Simulation summary

- gaseous ZnF(NH2), name: amidofluorozinc: ωB97M-V//ωB97X-D3(BJ) (remark: not checked against measurements) vertical ionization energy 10.05 eV, ionization energy (adiabatic) 9.61 eV, adiabatic electron affinity (EA_a) 0.23 eV, first VDE of the corresponding monoanion 1.32 eV
- amorphous Ta2O5 with 4.7 OH per nm², reaction [C6H5N]H* + Ru(EtCp)2 → [C6H5N]Ru(EtCp)* + EtCpH (Ru(EtCp)2 = bis(ethylcyclopentadienyl)ruthenium) at a full inhibitor layer of aniline (bound by aniline + OH* → C6H6N* + H2O; 3.9 per nm²), 1.27 nm² cell, gas at 10 Pa: transition-state theory on r²SCAN+rVV10 (remark: not checked against measurements; a higher saddle may lie on the way; a spectator ligand has slipped on or left its metal; an unconfirmed saddle; one patch of a glass that a learned potential made; the separated products may be too high; the slab has a lower form; with estimated vibrations) log10 of the net rate per site in s⁻¹ at 150 °C, for this reaction in the absence of competing ones -39.3, log10 of the net rate per site in s⁻¹ at 250 °C, for this reaction in the absence of competing ones -32.3, log10 of the net rate per site in s⁻¹ at 350 °C, for this reaction in the absence of competing ones -27.4
- amorphous phase of In-Ga-Zn-O with 1:1:4 cation stoichiometry, O atom (neighbours Ga at 1.83 Å (which has 3 O), Ga at 1.88 Å (4 O), Zn at 2.09 Å (4 O); 2.86 Å from the defect) at an O vacancy (charge +1; the missing O was bonded to 1 Ga and 2 Zn; nearest metals Ga at 1.7 Å, Zn at 1.9 Å, Zn at 2.8 Å, Ga at 3.3 Å and Zn at 3.4 Å): HSE06 on r²SCAN geometries (remark: not checked against measurements; a learned potential made the glass; this form is never the stable one in HSE06) A_iso(¹⁷O) -36.3 MHz, ¹⁷O hyperfine tensor eigenvalue closest to zero -18.9 MHz, oxygen-17 principal hyperfine parameter A of intermediate magnitude -19.6 MHz, ¹⁷O hyperfine coupling Azz (largest-magnitude principal value) -70.6 MHz
- SeEt2 adsorbed on α-cristobalite SiO2(101) with 4.9 single silanols per nm², 0.61 intact molecules per nm²: HSE06-D3//r²SCAN+rVV10 (remark: the same calculation in r2SCAN+rVV10 missed its lab check) adsorption energy E_ads (negative = exothermic) -0.82 eV
- amorphous phase of In-Ga-Zn-O with 3:1:1 cation stoichiometry, nearest metal to an H on metal at an O vacancy holding one H (charge -1; with two electrons trapped on metals): r²SCAN ΔSCF (remark: not checked against measurements; a learned potential made the glass; most sites may ionize in a larger cell; most sites are probably less stable than at charge +1) 1σ spread of the Zn 2p core-level binding-energy shift over 5 sites where that atom is Zn 0.47 eV
- amorphous La2Si2O7 with one added Al atom, charge state +3, averaged over cells: DD-PBE0 on r²SCAN geometries (remark: not checked against measurements; a learned potential made the glass; a lower path may be missing) effective migration barrier over 10 Å, measured from the lowest site 3.58 eV
- MoOBr(ads) → MoBr(ads) + O(ads) on the Mo(110) surface: harmonic transition-state theory on RPBE//rev-vdW-DF2 (remark: further bonds break past the saddle) 200 °C forward rate constant, log10(k/s⁻¹) 8.1, 300 °C forward rate constant, log10(k/s⁻¹) 8.9, 400 °C forward rate constant, log10(k/s⁻¹) 9.4, log10 of the backward rate constant in site⁻¹ s⁻¹ at 300 °C and unit coverages 7.7
- isolated neutral Sc–Mo diatomic system, lowest-lying state found, unrestricted orbitals: scalar-relativistic r²SCAN N↑ − N↓ at 1.2 Å separation 1, N↑ − N↓ at 1.3 Å separation 1, N↑ − N↓ at 1.4 Å separation 1, N↑ − N↓ at 1.5 Å separation 1, N↑ − N↓ at 1.6 Å separation 1, N↑ − N↓ at 1.8 Å separation 3
- gas-phase dissociative ionization e⁻ + Mo(allyl)3 → Mo(allyl)2⁺ + allyl + 2 e⁻: PBE0-D3(BJ)//ωB97X-D3(BJ) (remark: not checked against measurements) thermodynamic threshold energy at 0 K 8.75 eV
- an isolated pair of neutral Al and Ba atoms, lowest electronic state found, spin-unrestricted: scalar-relativistic r²SCAN expectation value of the total spin-squared operator S² at r = 0.6 Å 3.76, expectation value of the total spin-squared operator S² at r = 0.7 Å 3.76, expectation value of the total spin-squared operator S² at r = 0.8 Å 8.76, expectation value of the total spin-squared operator S² at r = 0.9 Å 8.76, expectation value of the total spin-squared operator S² at r = 1 Å 8.75, expectation value of the total spin-squared operator S² at r = 1.1 Å 3.79
- Si vacancy near the interface of SiO2 on the polar faces of 4H-SiC (model 4), in 4H-SiC, 3.8 Å from C-face SiO2/4H-SiC(000-1) interface 2, site coordinated by 4 C: DFT-r2SCAN (remark: one site in one model; a metastable level in HSE06; the defect moves or rebonds away from this site; the same calculation in HSE06 missed its lab check) E(+1/-1) − EV in terms of the 4H-SiC valence band edge 1.42 eV
- metathesis reaction Ti(CH3)Cl3 + BH3 → TiH(CH3)Cl2 + BH2Cl in the gas phase: ωB97M-V//ωB97X-D3(BJ) (remark: not checked against measurements) ΔHr(T = 298 K) 83.9 kJ/mol, Gibbs free energy of reaction at 100 °C and 1 bar 72.2 kJ/mol, Gibbs free energy of reaction at 200 °C and 1 bar 69.2 kJ/mol, Gibbs free energy of reaction at 300 °C and 1 bar 66.2 kJ/mol, Gibbs free energy of reaction at 400 °C and 1 bar 63.2 kJ/mol
- tetragonal (P42/nmc) Hf0.5Zr0.5O2 co-doped with 12.5 at.% Y and 12.5 at.% Ta (cation basis), fully relaxed, single Hf12Zr12Y4Ta4O64 SQS: DFT-r2SCAN (remark: not checked against measurements) shortest edge length of the pseudo-cubic unit cell 5.106 angstrom, intermediate edge length of the pseudocubic cell 5.117 angstrom, longest pseudocubic lattice parameter 5.211 angstrom
- Ag (Fm-3m), Zr solute–vacancy exchange jump into a neighboring Ag site, migration path of 2.9 Å, initial-to-final site vector (0, 0.5, 0.5) in crystal coordinates: LAK + a wind-force scattering model (remark: the same calculation in r2SCAN missed its lab check; may depend on the cell's size) electromigration wind-force coefficient K, Z*_wind × ρ, with j parallel to the jump vector (negative = force in the direction of electron flow) -770 micro-ohm cm
- amorphous Ga-Zn oxide (Ga:Zn = 2:1), O vacancy (charge +1; the missing O was bonded to 3 Ga; nearest metals Ga at 1.7 Å, Ga at 2.4 Å, Zn at 3.3 Å, Zn at 3.4 Å and Ga at 3.5 Å): DFT-HSE06 (remark: not checked against measurements; a learned potential made the glass) energy relative to the average of the states with one more and one fewer electron (positive means this form is never stable) 0.66 eV
- Zn(Me-amd)(C2H5) adsorbed on Ir(111), Me-amd: N,N'-dimethylacetamidinate: rev-vdW-DF2 change in zero-point energy upon adsorption 0.04 eV, Bader net charge Q_ads -0.12 e, adsorption-induced work function change at a coverage of one adsorbate per 1.03 nm² -1.29 eV, upper end of the adsorbate's harmonic vibrational spectrum 3033 cm-1
- 3C-SiC (F-43m), Cl on C's site, in its lowest form at each charge: DFT-HSE06 (remark: not checked against measurements) (2+/3+) thermodynamic transition level above the valence band edge 1.49 eV, pressure coefficient of the energy separation from the VBM up to the (+3/+2) level 1 meV/GPa, linear pressure coefficient of E_CBM − ε(+3/+2) -3 meV/GPa
- reaction SiHCl* → SiCl* + H* on Si-terminated ZrSi2(021) (axes c < a < b): r²SCAN+rVV10//rev-vdW-DF2 (remark: the same calculation in rev-vdW-DF2 missed its lab check; the barrier may be too low, as DFT didn't follow the whole path) activation barrier relative to the adsorbed reactant 0.18 eV
- InGaZnO4 (indium gallium zinc oxide) (P2/m), N_O, Ga and Zn ordered in rows, charge 0, spin 1/2, on the O site with 2 Ga and 2 Zn at a mean 2.03 Å, about Cs symmetry, nucleus: Zn with 1 N at 1.98 Å and 3 O at 1.98 to 2.00 Å, 1.98 Å from the atom with the most spin: DFT-HSE06 (remark: the isotropic part lacks core polarization) a_iso(⁶⁷Zn) -23.3 MHz, axial hyperfine parameter b(⁶⁷Zn) (where A∥ = a + 2b) -1.39 MHz
- hydroxylated m-HfO2 (001) surface, bridging OH density 7.6 nm⁻², following replacement of 5.7 OH nm⁻² by Br, reaction OH(surface) + 1/2 Br2(g) → Br(surface) + 1/2 O2(g) + 1/2 H2(g), 1.05 nm² slab cell: HSE06//r²SCAN+rVV10 (remark: not checked against measurements) cumulative average reaction energy up to this coverage, starting from zero 2.18 eV
- amorphous In-Zn oxide (In:Zn = 1:1), Zn atom (bonded to 4 O; 3.43 Å from the defect) at an O vacancy holding one H (charge +1; as H on metal; the missing O was bonded to 4 In; nearest metals In at 2.1 Å, In at 2.1 Å, In at 2.4 Å, In at 2.5 Å and In at 3.6 Å): LAK on r²SCAN geometries (remark: such values missed their lab check; a learned potential made the glass) nuclear quadrupole coupling constant C_Q of ⁶⁷Zn 14.1 MHz
- Zr (P63/mmc), interstitial silicon diffusion: optB86b-vdW on r²SCAN geometries (remark: the same calculation in r2SCAN missed its lab check) E_saddle,max − E_sub 1.88 eV
- hexagonal La2O3 (P-3m1), vacancy of La, charge -2, spin 1/2, about Cs symmetry, nucleus: La with 7 O at 2.29 to 2.93 Å, 4.86 Å from the atom with the most spin: PBEsol on HSE06 geometries (remark: this charge is never the stable one; the state is in doubt) site spin magnetisation (Voronoi-cell integration) 0.015 electrons
- isolated neutral Al–Os diatomic system, lowest-lying state found, unrestricted orbitals: scalar-relativistic MP2 (remark: unlike r2SCAN's) N↑ − N↓ at 1.6 Å separation 1